* InGaAlAs₃, film, in (112̄0) orientation,, approximately 8 Å thick, indexed in the ordered unit cell, with Sb on the outermost As sites: LDA mean distance to the nearest neighbour 2.463 Å, height between the outermost atoms 7.560 Å, distance from a replaced site to the nearest atom of the rest of the film 2.628 Å
* MgSnAs₂, film, in (112̄0) orientation,, approximately 9 Å thick, indexed in the ordered unit cell, with Bi on the outermost As sites: PBE+D3(BJ) theoretical band gap 0.3 eV
* SiSeS (Pban), As at the Se position (As_Se), 1-in-16 replacement: PBE+D3 theoretical widest gap near the Fermi level 0.944 eV, theoretical gap between filled and empty levels 0.516 eV
* chalcopyrite-type zinc tin antimonide, Au at the Zn position (Au_Zn), 1-in-8 replacement: r²SCAN lattice constant a 6.305 Å, lattice constant c 12.74 Å, mean distance from the doped site to its 4 nearest neighbours 2.663 Å, change in volume per atom 0.193 %
* In2CTe (R3m), (11-20) surface, 7.9 Å film: PBEsol ionization energy 4.9 eV
* antifluorite dimagnesium silicide, (110) surface plane, 11.2 Å thick layer: PBEsol theoretical band gap 0.3 eV; vs experiment: bulk Mg2Si (Fm-3m): band gap = 0.79 eV
* D022 NbNi₃, (100) surface plane, 5.4 Å thick layer: PBEsol mean distance to the nearest neighbour 2.474 Å, distance between the film's outermost nuclei 3.618 Å, shortest distance between two atoms 2.449 Å
* tungsten disulphide (WS₂), neutral W antisite on the S site (W_S) in a sheet, W-rich environment, 36 atoms per supercell: PBEsol (remark: doubtful: it includes the strain energy of another functional's geometry) formation energy 5.9 eV
* Li₄Ga₄Al₂SnGe (Cm): PBE density of states within about 0.4 eV of the Fermi level 0.274 states/eV per atom
* wurtzite aluminium phosphide, (112̄0) surface plane, 7.7 Å thick layer: HSE06@PBE theoretical band gap 2.6 eV; vs experiment: bulk AlP (F-43m): band gap = 2.49 eV
* L12-ordered Au₃Ag, neutral Au vacancy (V_Au), Ag-rich environment, 32 atoms per supercell: PET-OMat-S (machine-learned potential) formation energy 0.5 eV
* Ga2AlSbAs2 (Imm2), In substituting for Ga (next to 4 As), 1 in 10: PBE0@PBE theoretical widest gap near the Fermi level 1.673 eV, theoretical gap between filled and empty levels 1.673 eV
* CoPt2Ni3 (C2/m): PET-OMat-S (machine-learned potential) formation energy 0.0 eV/atom
* AgAl (P-6m2), (11-20) surface, 8.8 Å film: EAM (force field) surface energy 1.1 J/m2
* Mg₂SnGeN₄ (Pc): PBE (remark: doubtful: it includes the strain energy of another functional's geometry) formation energy -0.5 eV/atom
* SrMg₂Bi₂ (P3̄m1), (112̄0) surface plane, 9.6 Å thick layer: PBE (remark: doubtful: it includes the strain energy of another functional's geometry) surface energy 0.5 J/m2
* Ni2Cu3Al5 (Cm), (010) surface, 6.0 Å film: r²SCAN work function 4.8 eV
* In₂GaAs₂Sb (Cm): PBEsol elastic Debye temperature 241.6 K
* TaW₂Mo₂ (C2/m), (100) surface plane, 12.9 Å thick layer: PBEsol work function 4.4 eV
* Ge₃Si₁₃ (R3m), As at the Ge position (As_Ge) (site 3 of 3), 1-in-6 replacement: r²SCAN theoretical widest gap near the Fermi level 0.319 eV, theoretical gap between filled and empty levels 0.000 eV
* ZnIn₂GeO₆ (R3̄), neutral In antisite on the Ge site (In_Ge), cell size N_atoms = 40: PW91 theoretical widest gap near the Fermi level 1.145 eV, theoretical gap between filled and empty levels 0.000 eV
* NiSi, (001) film, about 9 Å thick: optB88-vdW work function 4.8 eV
* Ag₆AsPS₆ (R3): PET-OMat-S (machine-learned potential) (remark: doubtful: it relaxed to a cell whose proportions differ from the given one's by over 8%) transverse speed of sound in a polycrystal 1.089 km/s, elastic Debye temperature 130.0 K
* CsK₃Cl₄ (Im3̄m): PBE bulk modulus 17 GPa
* SnSiO₄ (P2₁2₁2), (010) surface plane, 4.9 Å thick layer: SevenNet-0 (machine-learned potential) surface energy 0.5 J/m2
* titanium monophosphide (TiP) (P6₃/mmc), neutral interstitial H (Hᵢ), cell size N_atoms = 32: PBE density of states within about 0.4 eV of the Fermi level 0.388 states/eV per atom
* Li₂MnFeV₂O₈ (C2/m): PBEsol lattice constant a 8.488 Å, lattice constant b 5.709 Å, lattice constant c 6.189 Å
* In₆AsSb₅ (P4̄m2), Cd at the In position (Cd_In) (site 3 of 3), 1-in-12 replacement: MS2 (remark: doubtful) net spin moment of the cell 0.133 μB, largest spin moment on one atom 0.014 μB
* cuprite (dicopper oxide): r²SCAN bulk modulus 127 GPa; vs experiment: bulk modulus = 111.96 GPa (Cu2O type, adiabatic, Hill average from single-crystal elastic constants, ultrasonic pulse)
* rhombohedral elemental antimony (R3̄m), (112̄0) surface plane, 4.4 Å thick layer: PBE surface energy 0.2 J/m2
* alpha-quartz SiO2 (P3221), (0001) surface, 5.5 Å film: HSE06@PBE electron affinity 4.4 eV; vs experiment: SiO2 (amorphous): electron affinity = 0.9 eV (298 K)
* TiTaAlC (P6₃mc), (112̄0) surface plane, 7.7 Å thick layer: PBE surface energy 2.7 J/m2